First-principles data

Task: estimate the r²SCAN result for the Pd<sub>Pt</sub> defect (site 2 of 4) in Hf<sub>2</sub>Pt<sub>9</sub>Zn (space group P4/mmm) (1 in 18).
Answer: a 3.979 Å, unit-cell parameter c 11.84 Å, doped-site bond distance d<sub>avg</sub>, averaged over the 12 nearest neighbours 2.829 Å and change in cell volume per atom -0.084 %

Q: What does PBEsol+D3 give for a (100) slab of MgSe<sub>3</sub>Zn<sub>2</sub> (space group I-4m2) (10.1 Å film) (remark: doubtful: it includes the strain energy of another functional's geometry)?
A: The E<sub>surf</sub> is 0.67 J m-2.

Task: estimate the HSE result for the K<sub>i</sub>[0] defect in K<sub>2</sub>Te<sub>2</sub>Zn (space group C2/c) (30-atom cell, from the pure elements) (remark: doubtful: it includes the strain energy of another functional's geometry).
Answer: formation energy E<sub>f</sub> 1.34 eV

Q: What does r²SCAN give for the Ga<sub>Pb</sub> defect in Ca<sub>5</sub>Pb<sub>3</sub> (space group P6<sub>3</sub>/mcm) (1 in 12)?
A: The DOS near E<sub>F</sub> (about ±0.4 eV) is 0.565 states/eV per atom.

Task: estimate the r2SCAN+D3(BJ)-ATM result for a (100) slab of FO<sub>3</sub>ScSr<sub>2</sub> (space group P4/nmm) (4.0 Å film) (remark: doubtful: it includes the strain energy of another functional's geometry).
Answer: E<sub>surf</sub> 0.92 J m-2

Task: estimate the GGA-PBEsol result for a (001) slab of CuNiZr<sub>2</sub> (space group P2<sub>1</sub>/m) (5.9 Å film).
Answer: workfunction 3.24 eV

Q: What does GGA-PBEsol give for a (100) slab of AgLiO<sub>4</sub>S (space group I-4) (7.6 Å film)?
A: The valence band maximum below the vacuum level is 6.62 eV.

Q: What does r²SCAN give for GeO<sub>6</sub>ScTa (space group P4<sub>2</sub>nm)?
A: The average electron effective mass is 1.12 m_0.

Task: estimate the r²SCAN result for CsK<sub>2</sub>PdPtRbTe<sub>4</sub> (space group P1).
Answer: average volume per atom 35.2 Å³ per atom

Task: estimate the SevenNet-l3i5 (machine-learned potential) result for La4SbN2 (space group Cmcm).
Answer: heat of formation -1.15 eV/atom

Task: estimate the r²SCAN result for the Al<sub>Cu</sub> defect in delafossite CuLaO<sub>2</sub> (1 in 8).
Answer: calculated widest band gap in the vicinity of the Fermi level 1.319 eV and calculated energy gap between occupied and unoccupied states 1.319 eV

Q: What does PET-OMat-S (machine-learned potential) give for MoPt5 (space group P-62m)?
A: The Voigt–Reuss–Hill shear modulus is 61.95 GPa, the aggregate Young's modulus Y (VRH) is 171.8 GPa, the elastic stiffness constant C<sub>11</sub> is 357.0 GPa, the elastic stiffness constant C<sub>12</sub> is 214.7 GPa, the elastic stiffness constant C<sub>13</sub> is 186.6 GPa and the elastic stiffness constant C<sub>33</sub> is 382.8 GPa.

Task: estimate the DFT-LDA result for Ba<sub>2</sub>FO<sub>3</sub>Y (space group P4/nmm).
Answer: average electron effective mass 0.68 m_0

Q: What does rSCAN give for scheelite-type cesium pertechnetate (remark: doubtful: it includes the strain energy of another functional's geometry)?
A: The heat of formation is -1.86 eV/atom.

Q: What does PET-OMAD-S (machine-learned potential) give for the Mg<sub>Ta</sub> defect in tantalum tetratelluride (TaTe<sub>4</sub>) (space group C2/c) (1 in 6)?
A: The ΔE<sub>sub</sub> is 0.29 eV.

Q: What does HISS give for a two-dimensional crystal of GaInSTe (space group R3m) (3 layers) (remark: doubtful)?
A: The electron affinity (EA) is 5.26 eV.

Task: estimate the PET-OMat-S (machine-learned potential) result for Pd<sub>6</sub>Sb<sub>2</sub>Sn (space group P-62m).
Answer: B<sub>0</sub> 129 GPa

Task: estimate the MACE-MPA-0 (machine-learned potential) result for the (10-11) surface of Ag3Al4 (space group R-3m) (7.6 Å film).
Answer: E<sub>surf</sub> 0.81 J m-2

Q: What does HISS give for a (11-20) film of In2Ga2P3As (about 10 Å thick (on the ordered crystal's own axes))?
A: The calculated band gap is 2.22 eV.

Q: What does GGA-PBEsol give for the (100) surface of V4FeGe3 (space group I4/mcm) (9.4 Å film)?
A: The DOS near E<sub>F</sub> (about ±0.2 eV) is 1.014 states/eV per atom, the spin polarization near the Fermi level is -1.63 % and the maximum atom-resolved spin moment is 1.964 Bohr magnetons.

Q: What does r²SCAN give for Ti substituting for Y in YFeSi (space group P4/nmm) (1 in 8)?
A: The ΔE<sub>sub</sub> is 0.34 eV.

Q: What does DFT-LDA give for a (010) slab of double perovskite strontium yttrium tantalate (11.7 Å film) (remark: doubtful: it includes the strain energy of another functional's geometry)?
A: The E<sub>surf</sub> is 1.49 J m-2.

Q: What does DFT-LDA give for the (110) surface of Nb3Cr (space group Fm-3m) (4.5 Å film)?
A: The workfunction is 4.59 eV.

Task: estimate the optPBE-vdW result for Cs<sub>2</sub>S<sub>4</sub>Zn<sub>3</sub> (space group Ibam).
Answer: calculated widest band gap in the vicinity of the Fermi level 2.893 eV and calculated energy gap between occupied and unoccupied states 2.893 eV